Within PET-MAD-S 1.6 (machine-learned potential), Li₂InBS₄ (Ama2, orthorhombic) is found to have a formation enthalpy of -0.99 eV atom⁻¹.
AgCuHgGeTe₄ (P1, triclinic) was studied in PBEsol, where its formation enthalpy equals -0.05 eV atom⁻¹.
Within HSE06, strontium magnesium tin antimonide (Sr₄Mg₄SnSb₃) (Pm, monoclinic) (remark: doubtful: it includes the strain energy of another functional's geometry) is found to have a formation enthalpy of -0.72 eV atom⁻¹.
NbWCr2 (Fm-3m) was studied in r2SCAN, where its formation enthalpy equals 0.14 eV atom⁻¹.
cesium cadmium zinc germanide (Cs₄CdZnGe₂) (C2/m, monoclinic) was studied in revTPSS (remark: doubtful: it includes the strain energy of another functional's geometry), where its formation enthalpy equals -0.10 eV atom⁻¹.
Within rev-vdW-DF2, Sr₂CoO₂Cl₂ (I4/mmm, tetragonal) is found to have a formation enthalpy of -2.29 eV atom⁻¹.
In₃Al₂P₄As (R3m, rhombohedral) was studied in r2SCAN, where its formation enthalpy equals -0.48 eV atom⁻¹.
CdAlInS₂Te₂ (C2, monoclinic) was studied in PET-MAD-S 1.6 (machine-learned potential), where its formation enthalpy equals -0.76 eV atom⁻¹.
Ta₂MoFe intermetallic (Fm-3m, cubic) was studied in RPA@r2SCAN, where its formation enthalpy equals -0.16 eV atom⁻¹.
WAgCoCu intermetallic (F-43m, cubic) was studied in LDA (remark: doubtful: it includes the strain energy of another functional's geometry), where its formation enthalpy equals 0.57 eV atom⁻¹.
Within PBEsol, In₅B₂P₅As₂ (Imm2, orthorhombic) is found to have a formation enthalpy of 0.07 eV atom⁻¹.
Au5In (P-62m) was studied in HSE06 (remark: doubtful: it includes the strain energy of another functional's geometry), where its formation enthalpy equals -0.11 eV atom⁻¹.
Within HSE06, RePtSe₂Te₂ (P-3m1, trigonal) (remark: doubtful: it includes the strain energy of another functional's geometry) is found to have a formation enthalpy of -0.13 eV atom⁻¹.
Within LDA, VNi intermetallic (Pm-3m, cubic) (remark: doubtful) is found to have a formation enthalpy of 0.03 eV atom⁻¹.
zinc gallium aluminum oxide (Zn₄GaAlO₇) (P6₃/mmc, hexagonal) was studied in MACE-MPA-0 (machine-learned potential), where its formation enthalpy equals -1.93 eV atom⁻¹.
Ti₂Al₂WRu₃ intermetallic (P4mm, tetragonal) was studied in r2SCAN+SOC, where its formation enthalpy equals -0.55 eV atom⁻¹.
Within RPA@r2SCAN, indium aluminum nitride (In₃Al₂N₅) (C2/m, monoclinic) is found to have a formation enthalpy of -0.36 eV atom⁻¹.
strontium nickel tantalum oxide (Sr₂NiTaO₆) (Fm-3m, cubic) was studied in PBEsol, where its formation enthalpy equals -2.55 eV atom⁻¹.
MnGaAl₂ intermetallic (I4/mmm, tetragonal) was studied in HSE06 (remark: doubtful), where its formation enthalpy equals -0.08 eV atom⁻¹.
lanthanum iridium palladium antimonide (LaIrPdSb₂) (P4/nmm, tetragonal) was studied in SCAN (remark: doubtful: it includes the strain energy of another functional's geometry), where its formation enthalpy equals -0.97 eV atom⁻¹.
Within WC, TaNb₂Ni₂Al₇ intermetallic (Cm, monoclinic) (remark: doubtful: it includes the strain energy of another functional's geometry) is found to have a formation enthalpy of -0.28 eV atom⁻¹.
MoNi3Ag4 (R3m) was studied in PBEsol, where its formation enthalpy equals 0.30 eV atom⁻¹.
Within r2SCAN, LiCN (Pmmn, orthorhombic) is found to have a formation enthalpy of -0.32 eV atom⁻¹. In experiments on LiCN (Pnma), the formation enthalpy is -121 kJ/mol, or -0.418 eV/atom.
Within WC, lithium gallium manganese oxide (LiGaMn₂O₆) (R3, rhombohedral) (FM) (remark: doubtful: it includes the strain energy of another functional's geometry) is found to have a formation enthalpy of -1.88 eV atom⁻¹.